Simulation summary

At the DFT (PBEsol) level, CaMgGe2Si2 (R3m) shows a cell length a of 3.840 Å, a c lattice constant of 29.55 Å, a crystal density of 3.509 g/cm³, a mean nearest-neighbour distance of 2.601 Å, a minimum distance from Ge to its nearest neighbors of 2.476 Å and a maximum distance from Ge to its first-shell neighbors of 2.476 Å.